PBE run on AgCo2Ni (P4mm), at the lattice parameters of FeCo2Ni finished: mean distance to the nearest neighbour = 2.401 Å, mean distance from the Ag site to its 12 nearest neighbours = 2.598 Å
r2SCAN run on Cs2S3 (Cmc21), applied [010]–[001] shear of +3.6% finished: mean distance to the nearest neighbour = 2.630 Å, shortest distance from S to its first shell of neighbours = 2.081 Å, longest distance from S to its first shell of neighbours = 2.082 Å
PBEsol run on ZrSeTe, sheet, both in-plane lattice constants changed by +1.5% finished: mean distance to the nearest neighbour = 2.746 Å, height between the outermost atoms = 3.318 Å, shortest distance from Te to its first shell of neighbours = 2.909 Å, longest distance from Te to its first shell of neighbours = 2.909 Å
PBE run on HfMoO5 (I4mm), at the lattice parameters of WMoO5 finished: mean distance to the nearest neighbour = 1.822 Å, mean distance from the Hf site to its 5 nearest neighbours = 1.976 Å
PBEsol run on TiHfGe2Si2 (C2), at the lattice parameters of TiTaGe2Si2 finished: mean distance to the nearest neighbour = 2.577 Å, mean distance from the Hf site to its 14 nearest neighbours = 2.878 Å
PBEsol run on MgGa2GeN4 (I-4), biaxially strained by +3% in the (110) plane, cell otherwise fixed finished: mean distance to the nearest neighbour = 1.950 Å, shortest distance from Mg to its first shell of neighbours = 2.083 Å, longest distance from Mg to its first shell of neighbours = 2.103 Å
PBEsol run on Co4GaGe3 (R3), biaxially strained by +2% in the (11-20) plane, cell otherwise fixed finished: mean distance to the nearest neighbour = 2.370 Å, shortest distance from Ga to its first shell of neighbours = 2.427 Å, longest distance from Ga to its first shell of neighbours = 2.881 Å
PBE run on MnAs (P63/mmc), at the lattice parameters of MnSb finished: mean distance to the nearest neighbour = 2.736 Å, mean distance from the As site to its 6 nearest neighbours = 2.736 Å
PBEsol run on TiMoN (I41md), uniaxial ε_[100] = +2.4%, ε_⊥ = 0 finished: mean distance to the nearest neighbour = 2.034 Å, shortest distance from N to its first shell of neighbours = 2.017 Å, longest distance from N to its first shell of neighbours = 2.147 Å
PBEsol run on ScTaO4 (P-4m2), at the lattice parameters of YTaO4 finished: mean distance to the nearest neighbour = 2.030 Å, mean distance from the Sc site to its 4 nearest neighbours = 2.074 Å
PBEsol run on Ga3AsSb2 (I-4m2), at the lattice parameters of In3AsSb2 finished: mean distance to the nearest neighbour = 2.746 Å, mean distance from the Ga site to its 4 nearest neighbours = 2.764 Å
rev-vdW-DF2 run on Pb3SnO4 (Pm), biaxially strained by +2% in the (001) plane, cell otherwise fixed finished: mean distance to the nearest neighbour = 2.214 Å, shortest distance from O to its first shell of neighbours = 2.106 Å, longest distance from O to its first shell of neighbours = 2.515 Å
PBEsol run on KY2CuS4 (Cmcm), biaxially strained by +1% in the (001) plane, cell otherwise fixed finished: mean distance to the nearest neighbour = 2.564 Å, shortest distance from K to its first shell of neighbours = 3.098 Å, longest distance from K to its first shell of neighbours = 3.223 Å
PBE run on ZrSn3S8, sheet, ε_yy = +1.5%, other strain components zero, y in-plane and ⊥ shortest lattice vector finished: mean distance to the nearest neighbour = 2.581 Å, height between the outermost atoms = 2.974 Å, shortest distance from Zr to its first shell of neighbours = 2.571 Å, longest distance from Zr to its first shell of neighbours = 2.644 Å
r2SCAN run on Sr2TiNbO6 (P4/mmm), applied [110]–[001] shear of +1.5% finished: mean distance to the nearest neighbour = 2.133 Å, shortest distance from Ti to its first shell of neighbours = 1.977 Å, longest distance from Ti to its first shell of neighbours = 1.991 Å
PBEsol run on TmNiAs (F-43m), at the lattice parameters of TmNiSb finished: mean distance to the nearest neighbour = 2.711 Å, mean distance from the As site to its 4 nearest neighbours = 2.711 Å